DFT results

At the r2SCAN+rVV10 level, the etch step *SnF + *O + HF(g) + HF(g) → *SnF-F + *O-H + HF(g) (HF splitting its H-F bond over SnF and O, with a second HF as the proton's relay) on fluorinated rutile SnO2(110), with 4.7 terminal F and 4.7 bridging F per nm² (1.29 nm² cell) (remark: sensitive to the slab's thickness) shows an E$_{coads}$(with ZPE) − E$_{coads}$(without ZPE) for both molecules before reaction of 0.17 eV.
At the ωB97M-V/SMD//B3LYP-D4 level, the second transition state in the aqueous cleavage of the Ga-O bond of Ga(OH)2(H2O)-OSi(OH)3 (a cluster model of a silicate of Ga) by F⁻ (3 further explicit waters, etchant at 1 mol/L, a path on which the metal first binds the new group; at this point: 2 H transfers) shows a bond order (Wiberg) of the Ga–O linkage to the departing fragment of 0.40, an intrinsic atomic orbital partial charge on the central gallium atom of 1.32 e and a partial charge on the leaving oxygen from intrinsic atomic orbital analysis of -1.00 e.
At the transition-state theory on ωB97M-V//r2SCAN+rVV10 with a CCSD(T) cluster correction level, the reaction H2(g) + Cl* → H* + HCl(g) (exchange with a surface group; the two bonds swap partners) at a surface Si atom at a step's edge on otherwise H-terminated 4H-SiC(000$\bar{1}$) with bilayer steps (a neighbouring Si bears H, 2.62 nm² cell) (remark: not checked against measurements) shows a log10 r (r in s⁻¹ per free site), from the gas phase at 1 Torr and 1100 °C of -5.3, a log10 r (r in s⁻¹ per free site), from the gas phase at 1 Torr and 1350 °C of -3.7 and a log10 r (r in s⁻¹ per free site), from the gas phase at 1 Torr and 1600 °C of -2.4.
At the HSE06-D3(BJ)//r2SCAN+rVV10 level, the etch step (*Ge)(*GeH)2GeF + HF(g) + HF(g) → (*Ge)(*GeH)GeF2 + *GeH2 + HF(g) (HF breaking the Ge-Ge chain bond, with a second HF as the proton's relay) on Ge(110), with one H on each top Ge atom (1.36 nm² cell) (remark: its k-points omit Γ, so the gap may be too wide) shows an E$_{LUMO}$ of the reacted slab (E$_{vac}$ = 0, any gas product removed) of -3.04 eV.
At the r2SCAN+rVV10//rev-vdW-DF2 level, the reaction HCl* + O* → OH* + Cl* on Mo/Si-terminated tetragonal MoSi2(110) (remark: the same calculation in rev-vdW-DF2 missed its lab check; the saddle has no imaginary mode on a rigid slab) shows an activation energy E$_{a}$ (reference: reactants adsorbed separately) of 0.23 eV.
At the PBE0-D3(BJ)//ωB97X-D3(BJ) level, the gas-phase dissociation Mo(C2H4)(CO)2 → Mo(C2H4)(CO) + CO (remark: not checked against measurements; a ground state's spin is unsure) shows a bond dissociation energy D_0 of 2.20 eV.
According to rev-vdW-DF2, Mo((CH3)3CN)(N(CH3)2) adsorbed on Si-terminated Mo5Si3(110) (remark: this method missed its lab check; a ligand is bound by another atom than usual) has a reaction energy to form it from solid molybdenum and gaseous CH$_{4}$, NH$_{3}$ and H$_{2}$ of 3.27 eV.
According to ωB97M(2)//PBE0-D3(BJ), the gas-phase reaction SiH3Et → SiH4 + C2H4 (remark: not checked against measurements) has a ΔH^‡(298 K), single step of 338.8 kJ mol⁻¹.
According to DFT (r2SCAN), iron at an interstitial site (Fe$_\text{i}$) in diamond (carbon) (charge +1, 1 unpaired electron) has a Fe self-force constant along the softest principal axis of 43.5 eV/Å², an on-site IFC of Fe (intermediate axis) of 49.2 eV/Å² and an on-site IFC of Fe (stiffest axis) of 71.2 eV/Å².
According to DFT (r2SCAN), a Zn atom (neighbours O at 1.91, 1.98, 1.99 and 2.06 Å; nearest metal Ga at 2.85 Å; 4.54 Å from the defect) at an O vacancy (charge +1; the missing O was bonded to 3 In and 1 Ga; nearest metals In at 2.3 Å, Ga at 2.3 Å, In at 2.4 Å, In at 2.5 Å and In at 3.6 Å) in reduced-density amorphous InGaZnO$_{4}$ (ρ = 4.75 g cm⁻³) (remark: not checked against measurements; a learned potential made the glass; the isotropic part lacks core polarization; this form is never the stable one in HSE06) has an isotropic value of the ⁶⁷Zn hyperfine A tensor of 6.7 MHz, a ⁶⁷Zn hyperfine tensor eigenvalue closest to zero of 5.8 MHz, a principal ⁶⁷Zn hyperfine coupling constant of intermediate magnitude of 6.2 MHz and a largest-magnitude ⁶⁷Zn A-tensor principal component of 8.0 MHz.
At the RPBE//rev-vdW-DF2 level, the reaction CH3CH* → CH2CH* + H* on Si-terminated ZrSi2(021) (axes c < a < b) shows a reaction barrier measured from the adsorbed reactant of 0.66 eV.
At the r2SCAN on r2SCAN+rVV10 geometries level, reacted AlMe3 (split into C2H6Al (on O) and CH3 (on Si)) on a-SiO$_{2}$ (4.1 Si-CH$_{3}$/nm²) (coverage 0.69 per nm²) (remark: one small patch, and a learned potential made the glass; other products may be lower) shows an adsorption-induced vacuum level shift ΔE$_{vac}$ (relative to the surface without adsorbate) of -0.09 eV.
At the r2SCAN+rVV10 level, a vacuum-separated ZrO$_{2}$ (111) slab containing 5 cation planes and constructed from the non-centrosymmetric orthorhombic structure (space group Pca2_1) (polar axis c, with 4 × (O replaced by 2 F) on each face per 46 Å² cell) (remark: not checked against measurements; the k-mesh can miss a band edge) shows an ionization potential (IP) on the positive-polarization side of 8.57 eV, an ionization energy (IE) at the face with negative polarization charge of 9.26 eV, an electron affinity E$_{vac}$ − E$_{C}$ on the side with positive bound polarization charge of 4.52 eV, a depth of the conduction band minimum below the vacuum level of the negative polar face of 5.21 eV and a calculated electronic band gap (counting any surface states) of 4.05 eV.
At the r2SCAN with HSE06 band edges level, interstitial F in zinc-blende CdS in F-43m (remark: a lower state may be missing) shows a most positive stable charge state of 1 e and a lowest stable charge state of -1 e.
At the r2SCAN+rVV10 level, one iron atom on free-standing graphene with a six-atom hole (one ring) whose 6 rim atoms each carry one fluorine atom (where it lands) shows a net Bader charge of Fe of 0.47 e, a Hirshfeld magnetic moment of Fe of 3.95 μB, a net magnetic moment (spin) of 4 μB and a shortest Fe–C interatomic distance of 2.02 angstrom.
At the rev-vdW-DF2 level, the elementary step *SiClN(C(CH$_{3}$)(NCH$_{3}$))(CH$_{3}$) → *SiN(C(CH$_{3}$)(NCH$_{3}$))(CH$_{3}$) + *Cl over IrSi(011) (Si-terminated, cell with b < a < c) (remark: this method missed its lab check; the saddle has no imaginary mode on a rigid slab) shows a reaction barrier measured from the adsorbed reactant of 0.50 eV.
According to RPBE-D3//r2SCAN+rVV10, NH$_{3}$ on fluorinated wurtzite ZnO(10$\bar{1}$0) with 11.9 F/nm² (coverage 0.75 per nm², intact) (remark: not checked against measurements; the surface is metastable, as it has a lower form; a bond of the surface opens) has a binding energy to the surface (negative if bound) of -1.29 eV.
At the DFT (r2SCAN) level, vacancy-assisted silicon migration in tantalum carbide in #225 (on C's site, paired with a vacancy of C) (remark: not checked against measurements) shows a vacancy–solute binding energy, positive for attraction of 0.14 eV.
According to r2SCAN ΔSCF on r2SCAN+rVV10 geometries, a surface Hf atom (bonded to 6 O, and to F of the adsorbate; 1.1 Å below the adsorbate-free surface's top heavy atom) beside intact adsorbed hexafluoroacetylacetone (enol) on bare monoclinic HfO2(-111) (coverage 0.76 per nm²) (remark: its lab check passed, but had no case like this; at best metastable, as a reacted form is lower; less sure for a transition metal in a compound) has a ΔBE(Hf 4f7/2) vs. the substrate peak of 0.15 eV, a Hf 4f7/2 BE shift from the substrate line (initial-state part only) of 0.06 eV and a final-state contribution to the Hf 4f7/2 core-level shift relative to the substrate peak of 0.09 eV.
According to optB88-vdW//rev-vdW-DF2, the elementary step HCHO* + * → CH$_{2}$* + O* on Rh(211) (remark: the same calculation in rev-vdW-DF2 missed its lab check) has a reaction barrier measured from the adsorbed reactant of 0.98 eV and an energy of the activated complex relative to the reactant in the gas phase of -0.44 eV.
According to DFT (r2SCAN), a Ga atom (bonded to 4 O; 3.60 Å from the defect) at an O vacancy holding one H (charge -1; as H on metal; the missing O was bonded to 2 Ga and 2 Zn; nearest metals Ga at 1.1 Å, Ga at 1.7 Å, Zn at 2.5 Å, Ga at 3.2 Å and Zn at 3.4 Å) in a-Ga-Zn-O (cation ratio Ga:Zn = 2:1) (remark: not checked against measurements; a learned potential made the glass; metals trap two of the electrons, and in HSE06 such forms are almost never as stable as charge +1; includes a lasting rearrangement of the glass; without the cell's charged background, about 0.2 eV higher per unit of positive charge; with the core hole its sign may differ) has an initial-state chemical shift of the Ga 1s binding energy from its mean in the defect-free film of 0.11 eV and an initial-state Ga 1s core-level binding energy shift relative to the same atom in the defect-free structure of -0.03 eV.
According to r2SCAN-D4/SMD//B3LYP-D4, the aqueous cleavage of the Si-N bond of Si(NH2)3-NHSiH3 (a cluster model of silicon nitride) by water (helped by H2PO4⁻) (3 further explicit waters, etchant at 1 mol/L, an alternative to the lowest path found, associative path) (remark: this method missed its lab check; ωB97M-V's Si-N barriers are far below those from measured etch rates) has a ΔG‡ at 25 °C (maximum rise in G from the reactants or any prior minimum) of 39.1 kJ mol⁻¹.
At the B2GP-PLYP-D3(BJ)//ωB97X-D3(BJ) level, the gas-phase dissociative electron attachment e⁻ + RuOBr2 → RuBr2⁻ + O (remark: not checked against measurements; a ground state's spin is unsure) shows a thermochemical threshold at 0 K of 2.03 eV.
According to DFT (PBEsol), wurtzite-type AlN with scandium substituted on 16.7% of the cation sites ((0001) film at +3% biaxial strain, one quasi-random Al40Sc8N48 cell, uniform polarization reversal through the layered hexagonal structure) (remark: the same calculation in r2SCAN+rVV10 missed its lab check; real films switch at far lower fields) has a forward intrinsic coercive field (maximum-slope estimate from the switching path) of 13.1 MV/cm and a homogeneous-switching coercive field from the path's steepest slope, backward of 13.0 MV/cm.